DFT results

gallium phosphide, pair made of a vacant Ga site and Ga-site Si, charge +1, spin 3/2, about Cs symmetry, nucleus: P with 4 Ga at 2.36 to 2.37 Å, 3.79 Å from the atom with the most spin | HSE (remark: the ground state is unsure; the isotropic part lacks core polarization) | isotropic ³¹P hyperfine coupling constant 13.2 MHz | dipolar ³¹P hyperfine coupling T (A∥ = A_iso + 2T) 6.36 MHz
a-InGaZnO4 surface at a coverage of 6.9 OH/nm², band of the symmetric N-C stretch of CH3 bonded to N (one mode per cell) at the reacting site before the step O-H* + O-SiMe2(NMe2)* → (O)2SiMe2* + HNMe2 (earlier: SiMe2(NMe2)2 binds at O-H and loses NMe2 as HNMe2), in-plane cell area of 1.2 nm² | GGA-PBEsol (remark: not checked against measurements; one small patch, and a learned potential made the glass; rough, from few k-points) | in-plane IR intensity per cell (x + y) 64 km/mol